[DFT-HSE06] LaH2Cl, neutral V_Cl defect in a sheet, 72-atom cell (remark: doubtful): electron affinity χ = 3.5 eV
[DFT-HSE06] Ge2STe [Pmc21], sheet, 2 layers (remark: doubtful): electron affinity χ = 3.3 eV
[HSE06+D3] Sn3S5Se [P31m], free-standing 2D crystal, 1 layer (remark: doubtful): electron affinity χ = 4.8 eV
[DFT-PBEsol] Ra2CaSeO6 [Fm-3m], (110) face, 8.8 Å film: electron affinity χ = 3.5 eV
[HISS] AgZn2AlSe4 [I-42m], (100) face, 8.6 Å film: electron affinity χ = 4.2 eV
[HSE12] MgS [P42/mnm], (101) face, 10.5 Å film: electron affinity χ = 2.7 eV
[DFT-PBEsol] MgCdS2 [P-4m2], (100) face, 14.2 Å film: electron affinity χ = 4.1 eV
[HISS] LaCu2F6 [C2/m], (010) face, 8.1 Å film: electron affinity χ = 4.7 eV
[r2SCAN+rVV10] TiCl2 [R3m], free-standing 2D crystal, 4 layers (remark: doubtful): electron affinity χ = 3.5 eV
[DFT-HSE06] BaGaGeH [P3m1], (11-20) surface, 6.5 Å film: electron affinity χ = 3.4 eV
[r2SCAN+rVV10] Si2GeSn [P2/m], (100) face, 13.3 Å film, hydrogen-capped: electron affinity χ = 4.0 eV
[DFT-r2SCAN] Cd3ZnS2Se2 [Amm2], (010) face, 10.5 Å film: electron affinity χ = 3.7 eV
[rVV10] CaSb2O4 [C2/m], free-standing 2D crystal, 1 layer: electron affinity χ = 2.3 eV
[DFT-HSE06] Tl2ZnSnSe4 [I-42m], (100) face, 4.0 Å film: electron affinity χ = 4.4 eV
[SOGGA] Pb5S3Te2 [R-3m], (010) face, 8.7 Å film: electron affinity χ = 3.5 eV
[r2SCAN+D3(BJ)] Zr2S3Se [Pmn21], free-standing 2D crystal, 1 layer: electron affinity χ = 5.3 eV
[BEEF-vdW] In2Al2PSb3 [Cm], (010) face, 8.7 Å film: electron affinity χ = 4.1 eV
[DFT-PBEsol] ScTaN2 [P63/mmc], (11-20) face, 6.1 Å film: electron affinity χ = 3.5 eV
[r2SCAN+D4] AuCuGa2O4 [P-6m2], (11-20) face, 7.5 Å film: electron affinity χ = 4.1 eV
[DFT-PBEsol] Ga3As2Sb [Cmc21], (110) face, 12.1 Å film: electron affinity χ = 3.9 eV
[mBEEF] LiInSi2O6 clinopyroxene, (001) face, 7.6 Å film: electron affinity χ = 4.3 eV
[DFT (LDA)] PH4I [P4/nmm], free-standing 2D crystal, 2 layers: electron affinity χ = 3.5 eV
[DFT-PBEsol] KBiS2 [P-3m1], (10-10) face, 10.5 Å film: electron affinity χ = 3.5 eV
[DFT-r2SCAN] SnGe3 [Pmm2], (110) face, 3.5 Å film, hydrogen-capped: electron affinity χ = 3.1 eV
[r2SCAN+D3(BJ)-ATM] CuAl2Se3I [Cm], (010) surface, 7.8 Å film: electron affinity χ = 4.1 eV
[DFT-PBEsol] BaMgS2 [Pmmn], (001) face, 9.4 Å film: electron affinity χ = 2.3 eV
[DFT-HSE06] In2Ga2AlAs5 [I-4m2], (100) face, 6.2 Å film: electron affinity χ = 4.6 eV
[r2SCAN+rVV10] Mo2SeTe3 [P2/m], free-standing 2D crystal, 2 layers: electron affinity χ = 4.1 eV
[DFT-HSE06] CdHg2Zn2Te5 [C2], (100) surface, 15.0 Å film: electron affinity χ = 4.2 eV
[HSE06+D3] SnPtSSe3 [Cm], sheet, 1 layer (remark: doubtful): electron affinity χ = 4.6 eV
[r2SCAN+SOC] TlCdSb [Pnma], (010) surface, 7.4 Å film: electron affinity χ = 4.1 eV
[r2SCAN+rVV10] BaRuPtO6 [P312], (11-20) face, 7.9 Å film: electron affinity χ = 5.3 eV